Relaxed structures from a DFT study of the gas-phase oxidative addition IrCl3 + SiH2Cl2 → Ir(SiH2Cl)Cl4

They can include metastable forms and fragments. Learned potentials proposed many of the starting structures.

A free molecule (5 Cl, 2 H, 1 Ir and 1 Si atoms, triplet), relaxed in ωB97X-D3(BJ):
9
pbc="F F F"
Ir -0.06 -0.425 1.161
Cl -2.253 -0.19 1.073
Cl -0.251 -2.207 -0.318
Cl 2.131 -0.701 1.117
Cl 0.115 1.194 2.701
Si 0.04 0.256 -1.16
H 1.253 -0.241 -1.815
H -1.24 0.039 -1.84
Cl 0.264 2.275 -0.918

A free molecule (5 Cl, 2 H, 1 Ir and 1 Si atoms, singlet), relaxed in ωB97X-D3(BJ):
9
pbc="F F F"
Ir 0.68 0.108 -1.007
Cl 0.543 -2.067 -1.36
Cl -1.562 0.268 -1.589
Cl 2.863 -0.033 -0.551
Cl 0.705 2.304 -0.78
Si -0.774 -0.09 0.897
H -1.48 1.167 1.162
H -1.573 -1.318 0.833
Cl 0.599 -0.339 2.395

An intermediate (5 Cl, 2 H, 1 Ir and 1 Si atoms, triplet), relaxed in ωB97X-D3(BJ):
9
pbc="F F F"
Ir -0.34 -0.116 1.182
Cl -1.324 1.233 2.655
Cl -2.319 -0.902 0.383
Cl 1.701 0.117 2.111
Cl 2.022 0.675 -2.132
Si 0.321 -0.021 -1.308
H -0.05 1.043 -0.22
H -0.75 -0.199 -2.289
Cl 0.739 -1.829 -0.383
